Calculations on Ru₂Al₃ (I4/mmm) with r2SCAN yield a length of lattice vector a of 3.078 Å and a cell length c of 14.26 Å.